Crystal	Space group	Case	Theory	Mean lattice thermal conductivity at 300 K by the Boltzmann equation in a learned potential [W/(m K)]	Lattice thermal conductivity in its best direction at 300 K by the Boltzmann equation in a learned potential [W/(m K)]	Lattice thermal conductivity in its worst direction at 300 K by the Boltzmann equation in a learned potential [W/(m K)]	Ratio of the best direction's lattice thermal conductivity to the worst's at 300 K by the Boltzmann equation in a learned potential	Mean lattice thermal conductivity with one isotope of each element at 300 K by the Boltzmann equation in a learned potential [W/(m K)]	Mean width of the phonons, as a share of their frequency, at 300 K by the Boltzmann equation in a learned potential [%]
RhAlO3	R3c, No. 161	temperature: 300, grain: 20	Boltzmann equation in PET-MAD, on a structure that the potential relaxed and DFT didn't	35.46	36.38	35	1.04	35.48	0.6
NaTaB2O6	R-3, No. 148	temperature: 300	Boltzmann equation in PET-MAD, on a structure that the potential relaxed and DFT didn't	6.43	8.36	2.56	3.27	6.48	2.5
SnZr2O6	P-31m, No. 162	temperature: 300	Boltzmann equation in PET-OMAD (on a structure that the potential relaxed and DFT didn't)	9.50	9.70	9.00	1.08	9.70	2.6
IrSbS	Pca2_1, No. 29	temperature: 300	Boltzmann equation in PET-MAD, on a structure that the potential relaxed and DFT didn't	25.64	27.18	22.67	1.20	26.13	0.2